First-principles data

Task: estimate the transition-state theory with Eckart tunneling on CCSD(T)//ωB97X-D3(BJ) result for the gas-phase formation of Ti(SiH3)Cl3 and SiH3CH3 from Ti(CH3)Cl3 and Si2H6 by silylation (remark: not checked against measurements; a lower saddle may exist; its basis overbinds saddles with such heavy atoms, so the barrier is probably too low).
Answer: log10 of the bimolecular rate constant in cm³/(molecule·s) at 100 °C (high-pressure limit) -36.8, log10 of the bimolecular rate constant in cm³/(molecule·s) at 200 °C (high-pressure limit) -32.3, log10 of the bimolecular rate constant in cm³/(molecule·s) at 300 °C (high-pressure limit) -29.4 and log10 of the bimolecular rate constant in cm³/(molecule·s) at 400 °C (high-pressure limit) -27.3

Task: estimate the transition-state theory with Eckart tunneling on PBE0-D3(BJ)//ωB97X-D3(BJ) result for the gas-phase ligand exchange Ru(EtCp)2 + AlCl3 → Ru(EtCp)Cl + Al(EtCp)Cl2 (remark: not checked against measurements; in ωB97M-V at 300 °C it's limited by the products' separation, so only an upper bound).
Answer: log10 of the bimolecular rate constant in cm³/(molecule·s) at 100 °C (high-pressure limit) -39.5, log10 of the bimolecular rate constant in cm³/(molecule·s) at 200 °C (high-pressure limit) -32.7, log10 of the bimolecular rate constant in cm³/(molecule·s) at 300 °C (high-pressure limit) -28.2 and log10 of the bimolecular rate constant in cm³/(molecule·s) at 400 °C (high-pressure limit) -25.1

Task: estimate the transition-state theory with Eckart tunneling on PBE0-D3(BJ)//ωB97X-D3(BJ) result for the abstraction reaction Al(CH3)2Cl + H → Al(CH2)(CH3)Cl + H2 in the gas phase.
Answer: log10 of the bimolecular rate constant in cm³/(molecule·s) at 100 °C (high-pressure limit) -13.2, log10 of the bimolecular rate constant in cm³/(molecule·s) at 200 °C (high-pressure limit) -12.7, log10 of the bimolecular rate constant in cm³/(molecule·s) at 300 °C (high-pressure limit) -12.3 and log10 of the bimolecular rate constant in cm³/(molecule·s) at 400 °C (high-pressure limit) -12.0

Q: What does transition-state theory with Eckart tunneling on r²SCAN-D4//ωB97X-D3(BJ) give for the gas-phase protolysis TiF4 + CH3CH(CH3)OH → Ti(CH3CH(CH3)O)F3 + HF (remark: the same calculation in ωB97M-V missed its lab check on rates)?
A: The log10 of the bimolecular rate constant in cm³/(molecule·s) at 100 °C (high-pressure limit) is -15.4, the log10 of the bimolecular rate constant in cm³/(molecule·s) at 200 °C (high-pressure limit) is -15.3, the log10 of the bimolecular rate constant in cm³/(molecule·s) at 300 °C (high-pressure limit) is -15.2 and the log10 of the bimolecular rate constant in cm³/(molecule·s) at 400 °C (high-pressure limit) is -15.1.

Q: What does transition-state theory with Eckart tunneling on r²SCAN-D4//ωB97X-D3(BJ) give for the gas-phase abstraction YCl3 + H → YCl2 + HCl (remark: not checked against measurements)?
A: The log10 of the bimolecular rate constant in cm³/(molecule·s) at 100 °C (high-pressure limit) is -19.3, the log10 of the bimolecular rate constant in cm³/(molecule·s) at 200 °C (high-pressure limit) is -16.7, the log10 of the bimolecular rate constant in cm³/(molecule·s) at 300 °C (high-pressure limit) is -15.0 and the log10 of the bimolecular rate constant in cm³/(molecule·s) at 400 °C (high-pressure limit) is -14.0.

Q: What does transition-state theory with Eckart tunneling on PBE0-D3(BJ)//ωB97X-D3(BJ) give for the gas-phase ligand exchange TiF4 + SiCl4 → TiClF3 + SiCl3F (remark: not checked against measurements)?
A: The log10 of the bimolecular rate constant in cm³/(molecule·s) at 100 °C (high-pressure limit) is -25.6, the log10 of the bimolecular rate constant in cm³/(molecule·s) at 200 °C (high-pressure limit) is -23.1, the log10 of the bimolecular rate constant in cm³/(molecule·s) at 300 °C (high-pressure limit) is -21.5 and the log10 of the bimolecular rate constant in cm³/(molecule·s) at 400 °C (high-pressure limit) is -20.4.

Task: estimate the transition-state theory with Eckart tunneling on ωB97M-V//ωB97X-D3(BJ) result for the gas-phase reaction HfCp2Cl2 + Si(OH)3(Si(OH)3) → Hf(Si(OH)3)Cp2Cl + SiCl(OH)3 (second reactant: a molecular model of an oxygen vacancy, which is an Si-Si bond; surface modeled: silica) (remark: not checked against measurements; another of the model's groups binds in the highest saddle, which may lie too low).
Answer: log10 of the bimolecular rate constant in cm³/(molecule·s) at 100 °C (high-pressure limit) -31.7, log10 of the bimolecular rate constant in cm³/(molecule·s) at 200 °C (high-pressure limit) -28.8, log10 of the bimolecular rate constant in cm³/(molecule·s) at 300 °C (high-pressure limit) -26.9 and log10 of the bimolecular rate constant in cm³/(molecule·s) at 400 °C (high-pressure limit) -25.5

Q: What does transition-state theory with Eckart tunneling on r²SCAN-D4//ωB97X-D3(BJ) give for the gas-phase reaction Si(CH3)2(N(CH3)2)2 + cyclo[NHSiH2NHSiH2] → Si(CH3)2(N(CH3)2)(NHSiH2NHSiH2N(CH3)2) (second reactant: a molecular model of a silazane ring of two Si; surface modeled: silicon nitride) (remark: not checked against measurements; a structure keeps a stray imaginary mode)?
A: The log10 of the bimolecular rate constant in cm³/(molecule·s) at 100 °C (high-pressure limit) is -23.8, the log10 of the bimolecular rate constant in cm³/(molecule·s) at 200 °C (high-pressure limit) is -22.4, the log10 of the bimolecular rate constant in cm³/(molecule·s) at 300 °C (high-pressure limit) is -21.4 and the log10 of the bimolecular rate constant in cm³/(molecule·s) at 400 °C (high-pressure limit) is -20.7.

Task: estimate the transition-state theory with Eckart tunneling on ωB97M-V//ωB97X-D3(BJ) result for vapor-phase SiCl2 insertion into a bond of SiCl(CH3)3 producing CH3Si(CH3)2SiCl3 (remark: this method missed its lab check on rates; may be far slower at low pressure).
Answer: log10 of the bimolecular rate constant in cm³/(molecule·s) at 100 °C (high-pressure limit) -23.1, log10 of the bimolecular rate constant in cm³/(molecule·s) at 200 °C (high-pressure limit) -21.4, log10 of the bimolecular rate constant in cm³/(molecule·s) at 300 °C (high-pressure limit) -20.3 and log10 of the bimolecular rate constant in cm³/(molecule·s) at 400 °C (high-pressure limit) -19.5

Q: What does transition-state theory with Eckart tunneling on ωB97M-V//ωB97X-D3(BJ) give for the gas-phase reaction Ru(C2H5)Cp(CO)2 + cyclo[OSiH2OSiH2OSiH2] → Ru(OSiH2OSiH2OSiH2CH2CH3)Cp(CO)2 (second reactant: a molecular model of a siloxane ring of three Si; surface modeled: silica) (remark: not checked against measurements; part of the path wasn't followed, so the barrier may be higher)?
A: The log10 of the bimolecular rate constant in cm³/(molecule·s) at 100 °C (high-pressure limit) is -49.2, the log10 of the bimolecular rate constant in cm³/(molecule·s) at 200 °C (high-pressure limit) is -42.1, the log10 of the bimolecular rate constant in cm³/(molecule·s) at 300 °C (high-pressure limit) is -37.5 and the log10 of the bimolecular rate constant in cm³/(molecule·s) at 400 °C (high-pressure limit) is -34.2.

Q: What does transition-state theory with Eckart tunneling on PBE0-D3(BJ)//ωB97X-D3(BJ) give for the gas-phase protolysis PtCl2(CO)2 + HI → PtClI(CO)2 + HCl (remark: the same calculation in ωB97M-V missed its lab check on rates)?
A: The log10 of the bimolecular rate constant in cm³/(molecule·s) at 100 °C (high-pressure limit) is -18.8, the log10 of the bimolecular rate constant in cm³/(molecule·s) at 200 °C (high-pressure limit) is -17.6, the log10 of the bimolecular rate constant in cm³/(molecule·s) at 300 °C (high-pressure limit) is -16.8 and the log10 of the bimolecular rate constant in cm³/(molecule·s) at 400 °C (high-pressure limit) is -16.2.

Task: estimate the transition-state theory with Eckart tunneling on r²SCAN-D4//ωB97X-D3(BJ) result for the gas-phase oxidative addition of HI to RhCl(CO) to form RhHClI(CO) (remark: the same calculation in ωB97M-V missed its lab check on rates; needs a change of spin, so may be far slower; overstated, as the saddle lies below the reactants; may be far slower at low pressure).
Answer: log10 of the singlet-channel high-pressure limiting rate coefficient in cm³ molecule⁻¹ s⁻¹ at 100 °C -9.6, log10 of the singlet-channel high-pressure limiting rate coefficient in cm³ molecule⁻¹ s⁻¹ at 200 °C -9.5, log10 of the singlet-channel high-pressure limiting rate coefficient in cm³ molecule⁻¹ s⁻¹ at 300 °C -9.5 and log10 of the singlet-channel high-pressure limiting rate coefficient in cm³ molecule⁻¹ s⁻¹ at 400 °C -9.5